Within DFT-PBEsol, Pt2PdAu3 (P-3m1) (remark: doubtful) is found to have a PtPd2–PtAu2 mixing energy (P-3m1 endmembers as reference) of -23.66 meV atom⁻¹.